First-principles data

r2SCAN gives trigonal ordered Hg₀.₂₅Zn₀.₇₅S (space group P3m1) (+2.25% shear deformation between [11̄00] and [112̄0]) a reciprocal of the direction-averaged inverse hole effective mass of 0.598 mₑ, a ΔE vs. the undeformed cell of 0.890 meV/atom and a tangential stress of 0.606 GPa.
PBEsol predicts that tetragonal Ga₂AlSbAs₂ (space group I4̄m2) (remark: doubtful: the gap is so narrow that the bands may be inverted) has a reciprocal of the direction-averaged inverse hole effective mass of 0.069 mₑ.
rev-vdW-DF2 predicts that trigonal CdGe₂I₆ (space group P3̄m1) has a reciprocal of the direction-averaged inverse hole effective mass of 1.147 mₑ.
SCAN predicts that tetragonal ScGaB₂N₄ (space group P4̄2m) has a reciprocal of the direction-averaged inverse hole effective mass of 1.232 mₑ.
PBE+D3(BJ) predicts that Mo2S3Se (space group P3m1) (+2.4% uniaxial strain along [1-100]) has a reciprocal of the direction-averaged inverse hole effective mass of 0.721 mₑ, a ΔE vs. the undeformed cell of 6.104 meV/atom and an axial stress under uniaxial loading (tensile positive) of 4.642 GPa.
SCAN predicts that orthorhombic bismuth sulfide (space group Pnma) (with the lattice vectors of Bi₂Se₃) has a reciprocal of the direction-averaged inverse hole effective mass of 1.067 mₑ.
r2SCAN gives monoclinic lithium scandium bismuth sulfide Li₂ScBiS₄ (space group C2/m) a reciprocal of the direction-averaged inverse hole effective mass of 0.691 mₑ.
TPSS predicts that trigonal cadmium mercury zinc sulfide Cd₂HgZnS₄ (space group P3m1) (-1.6% isotropic strain within the (0001) plane) has a reciprocal of the direction-averaged inverse hole effective mass of 0.314 mₑ.
LDA gives HgCd3S4 (space group P3m1) (on the lattice of HgZn3S4) a reciprocal of the direction-averaged inverse hole effective mass of 0.225 mₑ.
PBE gives rhombohedral ordered Sc₀.₈Ga₀.₂N (space group R3̄m) a reciprocal of the direction-averaged inverse hole effective mass of 0.656 mₑ.
PBEsol predicts that monoclinic magnesium zinc oxide Mg₂Zn₅O₇ (space group Cm) (+1.2% isotropic strain within the (001) plane) has a reciprocal of the direction-averaged inverse hole effective mass of 0.641 mₑ, a ΔE vs. the undeformed cell of 2.234 meV/atom and a mean in-plane stress (negative in compression) of 2.690 GPa.
PBEsol predicts that spinel tin nitride (space group Fd3̄m) (at 6 GPa) (remark: doubtful) has a reciprocal of the direction-averaged inverse hole effective mass of 0.793 mₑ.